Pb(111) on Ti-ended CaTiO3(010) (orthorhombic perovskite structure) / r2SCAN+rVV10 with HSE06 band edges / n-SBH: 0.38 eV